According to PET-OMat-S (machine-learned potential), the (10-10) surface of Sc8Te in P-62m (21.7 Å film) has a γ_surf of 1.19 J m-2.
According to r2SCAN+rVV10, the (100) surface of Ti5In2Bi in I4/mmm (8.4 Å film) has a γ_surf of 1.58 J m-2.